DFT results

## Ni2Fe2Mn (R-3m, no. 166), (0001) facet, d_slab = 4.0 Å
BEEF-vdW results
calculated band gap: 0.00 eV

## Zn2PdTa (P4/mmm, no. 123), (110) facet, d_slab = 10.1 Å
HSE12 results
remark: doubtful: it includes the strain energy of another functional's geometry
E_surf: 1.87 J/m2

## InMgCa (P-62m, no. 189), (10-10) facet, d_slab = 20.7 Å
r2SCAN results
remark: doubtful
N(E) within ~0.2 eV of E_F: 0.557 states/eV per atom

## Zn2BeTe3 (Imm2, no. 44), (100) facet, d_slab = 6.3 Å
MS0 results
calculated band gap: 1.87 eV

## Ti6Ga2N (P4/mmm), Hg substituting for Ga, 1 in 8
SOGGA results
N(E) within ~0.4 eV of E_F: 1.039 states/eV per atom

## GaIrYLa, slab model of the (010) surface, ~10 Å thick, indexed on the ordered crystal's axes, outermost Ga replaced by In
r2SCAN results
work function Φ: 3.00 eV

## Al11RuY (C2/m, no. 12), Sc(Y), 1 out of 4
HISS results
N(E) within ~0.4 eV of E_F: 0.334 states/eV per atom

## In2Ni4Sr (I4/mcm, no. 140), Sn(In), 1 out of 8
PBEsol results
substitution energy E_sub: -0.52 eV

## Cr2Nb2C3Si (P3m1), Sn substituting for Si (12-fold site), 25% Sn
PBEsol results
remark: doubtful
N(E) within ~0.4 eV of E_F: 0.675 states/eV per atom
degree of spin polarisation around E_F: 17.02 %
net magnetic moment of the simulation cell (spin only): 5.694 μ_B
largest atomic spin magnetic moment: 1.385 μ_B

## Ag4Cu (P4/nmm), (100) surface, 7.1 Å film
HSE12 results
work function Φ: 4.07 eV

## ZnCu6Pt (P4/mmm, no. 123), V(Cu)⁰ (site 2 of 2), supercell size: 32 atoms, reference: pure elements
r2SCAN results
defect formation energy: 1.06 eV

## InNiSc2 (P4/mmm, no. 123), Sc(i)⁰, 32-atom simulation cell
PBEsol results
N(E) within ~0.4 eV of E_F: 0.701 states/eV per atom

## Zn8Ir4Ca (I4/mmm, no. 139)
HSE06 results
N(E) within ~0.4 eV of E_F: 0.274 states/eV per atom
G_Hill: 62.18 GPa
isotropic Young's modulus in the Voigt–Reuss–Hill (VRH) scheme: 160.8 GPa
elastic modulus C11: 240.6 GPa
elastic modulus C12: 42.81 GPa
elastic modulus C13: 81.77 GPa

## V2Nb3HfN6 (P3m1, no. 156)
HSE06 results
N(E) within ~0.4 eV of E_F: 0.203 states/eV per atom

## GaCoIrV (F-43m, no. 216), Pt(Co), 1 out of 8
r2SCAN+rVV10 results
N(E) within ~0.4 eV of E_F: 0.436 states/eV per atom
degree of spin polarisation around E_F: 85.23 %
net magnetic moment of the simulation cell (spin only): 17 μ_B
largest atomic spin magnetic moment: 1.681 μ_B

## Hg2SnSiAs4 (I-4), Tl substituting for Hg (site 2 of 2), 1 in 8
vdW-DF3-opt1 results
remark: doubtful: it includes the strain energy of another functional's geometry
substitution energy E_sub: 0.30 eV